DFT results

When MoAg (space group #65) (applied [010]–[100] shear of +0.75%) is calculated with PBEsol, the frequency of the lowest Γ-point optical mode (negative values denote imaginary frequencies) is 71.71 cm^-1. When CaGa₂ (space group #194) ((0001)-plane biaxial strain: +2%) is calculated with PET-OMat-S (machine-learned potential), the total energy per atom referenced to zero strain is 6.079 meV atom⁻¹ and the half-trace of the in-plane stress tensor (compression negative) is 2.189 GPa. When calcite-type InBO₃ (space group #167) is calculated with GW (G0W0 from PBE), the computed minimum direct energy gap is 5.294 eV. When a sheet of SnBiSbTe₄ (ε_biax = +2% in plane) is calculated with PBEsol, the total energy per atom referenced to zero strain is 5.510 meV atom⁻¹ and the mean normal membrane stress (tension positive) is 1.840 N/m. When Zn₃As₂S₂Cl₈ (space group #12) (at 4 GPa) is calculated with PBEsol, the ρ_calc is 3.847 g/cm³, the nearest-neighbor distance averaged over all atoms is 2.331 Å, the minimum distance from Cl to its nearest neighbors is 2.292 Å, the longest Cl–neighbour distance in the first coordination sphere is 2.815 Å and the volume strain ε_V is -25.88 %. We ran PET-MAD-S 1.6 (machine-learned potential) on CuZrH6 (space group R-3m) and found that its volume is 6.3 Å^3/atom. When Zr₁₁VO₂₄ (space group #25) is calculated with PBE, the volume is 11.4 Å^3/atom. We ran PBEsol on ordered CdS₀.₈Te₀.₂ (space group #160) (+1.5% axial strain along [0001] at fixed cross-section) and found that its nearest-neighbor distance averaged over all atoms is 2.563 Å, its minimum distance from Te to its nearest neighbors is 2.749 Å and its longest Te–neighbour distance in the first coordination sphere is 2.828 Å. When Pb₂ZrTiO₆ (space group #25) ((001)-plane biaxial strain: +1.5%) is calculated with PBEsol, the volume is 13.6 Å^3/atom. We ran PET-MAD-S 1.6 (machine-learned potential) on Sn₂P (space group #141) ((001)-plane biaxial strain: +1.5%) and found that its volume is 23.9 Å^3/atom. We ran PBEsol on WSe3 (space group P21/c) and found that its near-Fermi-level density of states (DOS, window half-width ≈ 0.4 eV) is 0.446 states/eV per atom. We ran PBEsol on ReFePdNi₅ (space group #123) and found that its near-Fermi-level density of states (DOS, window half-width ≈ 0.2 eV) is 1.340 states/eV per atom, its DOS spin polarization near E_F is -33.32 % and its largest atomic spin magnetic moment is 2.973 μ_B.